DFT results

Task: estimate the DFT-LDA result for perovskite SrZrO3 with 2 In for Zr and 1 O vacancy in 8 formula units (lowest arrangement found, stress-free, space group Pm, pseudocubic axes a ≤ b ≤ c, single domain at 0 K and fixed strain) (remark: not checked against measurements).
Answer: secant permittivity along a between ±1 MV/cm 29.7, induced polarization P_ind (1 MV/cm, E ∥ a) 2.54 μC/cm² and dielectric energy density under a field of 1 MV/cm applied along a 1.26 J/cm³

Task: estimate the r²SCAN+rVV10 with PBEsol's Born charges and ε∞ result for a (110) superlattice of perovskite SrTiO3 and SrZrO3 (3 and 1 cation planes in turn, stress-free, space group P21, pseudocubic axes a ≤ b, single domain at 0 K and fixed strain) (remark: this method missed its lab check; the cell is polar, so this may be a frozen ferroelectric's response; omits the quantum motion that keeps real SrTiO3 non-polar).
Answer: k value normal to the layers between fields of ±1 MV/cm 85.7, out-of-plane ΔP at E = 1 MV/cm 7.50 μC/cm² and energy storage density at 1 MV/cm perpendicular to the layers 3.73 J/cm³

Task: estimate the DFT-LDA result for perovskite BaZrO3 with 1 Al for Zr and 1 F for O in 8 formula units (lowest arrangement found, stress-free, space group P4, pseudocubic axes a ≤ b ≤ c, single domain at 0 K and fixed strain) (remark: not checked against measurements; its symmetry isn't settled).
Answer: differential permittivity along c averaged over fields from −1 to +1 MV/cm 44.1, field-induced polarization at 1 MV/cm along c (stiffer field polarity) 3.79 μC/cm², energy-storage density W at E = 1 MV/cm (E ∥ c, stiffer polarity) 1.88 J/cm³, P(1 MV/cm) − P(0) along c in the softer sense 3.84 μC/cm² and ESD at 1 MV/cm (along c, softer polarity) 1.92 J/cm³

Q: What does DFT (PBEsol) give for perovskite BaTiO3 with 4 Nd for Ba and 4 Al for Ti in 8 formula units (one quasi-random cell, stress-free, space group Cc, pseudocubic axes a ≤ b ≤ c, single domain at 0 K and fixed strain) (remark: the same calculation in r2SCAN+rVV10 missed its lab check)?
A: The differential permittivity along c averaged over fields from −1 to +1 MV/cm is 68.8, the field-induced polarization at 1 MV/cm along c (stiffer field polarity) is 5.49 μC/cm², the energy-storage density W at E = 1 MV/cm (E ∥ c, stiffer polarity) is 2.62 J/cm³, the P(1 MV/cm) − P(0) along c in the softer sense is 6.52 μC/cm² and the ESD at 1 MV/cm (along c, softer polarity) is 3.22 J/cm³.